Calculated properties

compound; space group; case; method; remark; result
the Σ39 (752)[-111] symmetric tilt grain boundary in bcc W; -; -; RPBE; the same calculation in r2SCAN missed its lab check; grain boundary energy 2.441 J/m²
wurtzite ZnO; P6₃mc; calcium substituting for zinc, with 1 × 10²⁰ cm⁻³ of charge-neutral defects; r2SCAN + T-matrix and Boltzmann transport; "this method missed its lab check; the longest shear waves are probably too slow"; "mean phonon-defect scattering rate from the force-constant change alone (0.5 THz) 0.10 ns⁻¹; mean phonon-defect scattering rate from the force-constant change alone (1 THz) 1.3 ns⁻¹"
tungsten silicide WSi₂; -; (3 3 -2)-oriented surface, C11b structure, unreconstructed, vicinal to (110), third lowest-energy edge termination in PBEsol at midway chemical potentials, whose least coordinated atom is W with 5 neighbours, with 1 fewer Si atom per period than the crystal and its terraces would have; LDA on rescaled PBEsol geometries; not checked against measurements; work function 4.31 eV
Hf₀.₅Zr₀.₅O₂:Si (Pca2₁, Si on 3.12% of cation sites); -; all stresses relaxed to zero, one SQS model Zr₁₆Hf₁₅SiO₆₄, homogeneous (not domain-wall) switching with polar and spacer layers swapped; DFT (PBEsol); "not checked against measurements; another path to the same state is lower"; switching barrier 77.6 meV per formula unit